Computed values

formula & symmetry & method & result \\
\hline
In$_{3}$Ga$_{2}$AlP$_{6}$ & P3m1 & PET-MAD-S 1.6 (machine-learned potential) & bulk modulus B$_{0}$ 72 GPa \\
Rb4AgCl5 & Immm & PBE0@PBE & calculated E$_{gap}$ 5.09 eV \\